Simulation summary

| formula | system | theory | remark | E_seg relative to the most stable site in bulk Mo (negative if bound) [eV] |
|---|---|---|---|---|
| interstitial O solute atom at the Σ27 asymmetric grain boundary of bcc Mo, (1 -4 1)/(-11 -4 5), 35.4° | position 64 in the MLIP stability order of 87 sites (most stable = 1), coverage of 0.79 solute atoms per nm² | RPBE | not checked against measurements; the solute changed the boundary's structure | -1.35 |